First-principles data

the gas-phase reaction Hf(NMe2)3(OiPr) → Hf(NMe2)3(OH) + propene was studied in transition-state theory on PBE0-D3(BJ) (remark: not checked against measurements), where its lg(k∞/s⁻¹) at T = 200 °C equals -16.0, its lg(k∞/s⁻¹) at T = 300 °C equals -10.8 and its lg(k∞/s⁻¹) at T = 400 °C equals -7.2.
The etch step (*Si)GeCl3 + *Si-Cl → *Si-*Si + GeCl4(g), where the two that stay were already bonded before the step (GeCl4 leaving, with a neighbour's Cl; once the site has reacted with 2 Cl2) on Si<sub>0.5</sub>Ge<sub>0.5</sub>(100) (2×1) reconstruction with one Cl on each atom of the dimers (at a site where one Ge atom starts bonded to Cl at 2.17, Cl at 2.17, Cl at 2.17, Si at 2.52 Å, 1.22 nm² cell) was studied in HSE06-D3(BJ)//r2SCAN+rVV10 with a ωB97M-V cluster correction (remark: r2SCAN+rVV10 missed its lab check on desorption; includes the strain of a crowded layer; one random arrangement of the alloy), where its E<sub>rxn</sub> to the isolated products equals 0.42 eV and its desorption energy of the gaseous reaction product equals 0.39 eV.
Within RPBE-D3//r2SCAN+rVV10, SiMe3F adsorbed on Si(111), with one H on each top Si atom (coverage 0.87 per nm², intact) (remark: not checked against measurements) is found to have an energy of adsorption, negative when adsorption is favorable of -0.29 eV.
Within rev-vdW-DF2, MoO(NH)Cl<sub>2</sub>* decomposition to MoO(NH)Cl* + Cl* over Mo/N-terminated β-Mo<sub>2</sub>N(001) (remark: this method missed its lab check; the program warned about an electronic state) is found to have a barrier height from the adsorbed reactant to the transition state of 0.36 eV.